Computed values

| Crystal | Symmetry | Theory | Remark | Result |
|---|---|---|---|---|
| PtS₂(0001)/BaMg₂Sb₂(0001) interface | - | r²SCAN+rVV10 with HSE06 band edges | - | valence-band offset (PtS₂ minus BaMg₂Sb₂) -0.886 eV; conduction-band offset (PtS₂ minus BaMg₂Sb₂) -0.852 eV |
| P42/mnm RuO2(100) on P42/mnm TiO2(100), fit 3 | - | r²SCAN+rVV10 with HSE06 band edges | this method failed a lab check: a barrier's change between two metals on one substrate | φ_Bn 1.61 eV; φ_Bp 1.77 eV |
| ZnS(001)/ZrSi₂ interface | - | r²SCAN | - | interface energy E_int -0.279 J/m² |
| In0.6875Al0.3125P/ZnSe on Ge(110) | - | HSE06 with spin–orbit coupling | - | valence-band offset (In₀.₆₈₇₅Al₀.₃₁₂₅P minus ZnSe) 0.445 eV; calculated energy gap of In₀.₆₈₇₅Al₀.₃₁₂₅P 2.00 eV; calculated energy gap of ZnSe 2.32 eV |
| LaYO₃(110)/4H SiC(101̄0) interface | - | r²SCAN+rVV10 with HSE06 band edges | - | valence-band offset (LaYO₃ minus SiC) -1.18 eV; conduction-band offset (LaYO₃ minus SiC) 2.03 eV |
| Y5Ge3 on Ge(001) | - | r²SCAN | - | interface energy E_int 0.210 J/m² |
| ordered NiGe₀.₂₅Si₀.₇₅ | P2₁/m, no. 11 | r²SCAN | the crystal is unstable | energy liberated by reaction with solid Al 0.93 eV per Al atom |
| GaP(110)/BP(110) interface | - | r²SCAN+rVV10 | - | work of separation per unit area 1.83 J/m²; shortest film–substrate distance 1.94 Å; interfacial dipole shift -0.712 eV |
| Cr5B6 | Cmmm | PBEsol | - | net magnetic moment μ 0.00 μB/atom |
| V(110) on Nb2C(01−11) (anti-CdI2 structure) | - | r²SCAN+rVV10 | - | interface separation energy 4.67 J/m²; min(W_sep, 2γ_metal) 4.67 J/m²; wetting angle 53.3 degrees; equilibrium interface separation d_eq 1.69 Å |
| V₃B₄(001)/monoclinic Ga₂O₃(100) interface | - | r²SCAN+rVV10 | this method failed a lab check: work of separation | work of separation per unit area 2.57 J/m² |
| Pt(110)/HgF₂(110) interface | - | r²SCAN+rVV10 | - | shortest film–substrate distance 2.15 Å; interfacial dipole shift -0.395 eV |